First-principles data

- cubic intermetallic LiYNiSn (F4̄3m, No. 216): DFT-r2SCAN ΔE_f -0.63 eV per atom
- trigonal intermetallic Ta₂W₇ (P3̄m1, No. 164): DFT-HSE06 (remark: doubtful: it includes the strain energy of another functional's geometry) ΔE_f -0.09 eV per atom
- CsNa2AsSe4 (I-42m): DFT-HSE06 electron band mass 0.76 mₑ
- orthorhombic cesium magnesium zinc arsenide (CsMg₂Zn₂As₃) (Pmmm, No. 47): DFT (LDA) (remark: doubtful: it includes the strain energy of another functional's geometry) ΔE_f -0.49 eV per atom
- monoclinic Ba₅MgTe₅S (Cm, No. 8): PET-OMat-S+D3(BJ) (machine-learned potential) lowest zone-centre optic mode frequency (negative when imaginary) 36.83 cm-1
- trigonal WNb₂S₄Se₂ (P3m1, No. 156): rev-vdW-DF2 mean atomic volume 20.3 A^3/atom
- monoclinic intermetallic Mn₂FePtNi₈ (Cm, No. 8), ε_biax = +0.8% in the (100) plane: DFT-PBEsol N(E) within ~0.4 eV of E_F 0.908 states/eV per atom, spin polarization near E_F -6.43 %, largest single-site spin moment (m_max) 3.259 μ_B, E_strain 1.771 meV per atom, average of the two in-plane principal stresses (tension taken as positive) 3.153 GPa
- orthorhombic intermetallic NbTa₅Mo₆ (Immm, No. 71), under 3 GPa: DFT-r2SCAN cell length a 4.529 Å, unit-cell parameter b 6.403 Å, lattice constant c 13.60 Å, density 13.25 g/cm^3, average nearest-neighbour interatomic distance 2.771 Å, shortest bond length from Nb to its first coordination sphere 2.771 Å